Calculated properties

cubic Bi1 Li1 Mg1 Pt1 in F4̄3m, cubic by r²SCAN -> formation energy -0.50 eV/atom
tetragonal Mo2 Ta1 in P4/nmm, tetragonal by LDA (remark: doubtful: it includes the strain energy of another functional's geometry) -> formation energy -0.09 eV/atom
tetragonal ordered Ba₁.₅Ca₀.₅Mg in P4/mmm, tetragonal by vdW-DF3-opt1 (remark: doubtful: it includes the strain energy of another functional's geometry) -> formation energy -0.04 eV/atom
Ba3CaTe4 in P4/mmm by r2SCAN+D3(BJ) (remark: doubtful: it includes the strain energy of another functional's geometry) -> formation energy -2.03 eV/atom
tetragonal ordered HgSn₀.₅Si₀.₅As₂ in I4̄2m, tetragonal by r²SCAN -> formation energy -0.01 eV/atom
orthorhombic I1 Sb1 Zn1 in Cmcm, orthorhombic by rVV10 -> formation energy -0.46 eV/atom
Pd3Pt5In4 in P-1 by SCAN+rVV10 (remark: doubtful: it includes the strain energy of another functional's geometry) -> formation energy -0.51 eV/atom
tetragonal Au2 In1 Ta2 in I4/mmm, tetragonal by optB88-vdW (remark: doubtful: it includes the strain energy of another functional's geometry) -> formation energy 0.00 eV/atom